Computed values

Compound & Functional & Result \\
\hline
pseudomorphic Ni on bare cubic TaN(100) & r2SCAN+rVV10 & in-plane biaxial strain relative to the film's own bulk fcc (100) (positive = tensile) 26.6 %; lattice mismatch strain of the film against bcc (100) at the same volume per atom (positive if the film is stretched) 12.8 % \\
Al lattice-matched in-plane to an Au(100) substrate & r2SCAN+rVV10 & in-plane biaxial strain relative to the film's own bulk fcc (100) (positive = tensile) 2.8 % \\
pseudomorphic W film on the bare TiN(100) surface & r2SCAN+rVV10 & film strain from lattice mismatch, own BCC (100) reference (+ = tensile, − = compressive) -5.5 % \\
pseudomorphic Cu on Ni(110) & r2SCAN+rVV10 & in-plane biaxial strain relative to the film's own bulk fcc (110) (positive = tensile) -2.7 % \\
pseudomorphic Fe on Pd(110) & r2SCAN+rVV10 & coherency strain relative to fcc (110) with the same volume per atom (tensile positive) 8.2 % \\
pseudomorphic Pt on monolayer WS2 & r2SCAN+rVV10 & in-plane biaxial strain relative to the film's own bulk fcc (111) (positive = tensile) 14.2 % \\
Os lattice-matched in-plane to an Ni(110) substrate & r2SCAN+rVV10 & coherency strain relative to fcc (110) with the same volume per atom (tensile positive) -9.2 % \\
pseudomorphic Cu on Ir(100) & r2SCAN+rVV10 & in-plane biaxial strain relative to the film's own bulk fcc (100) (positive = tensile) 7.7 %; lattice mismatch strain of the film against bcc (100) at the same volume per atom (positive if the film is stretched) -4.1 % \\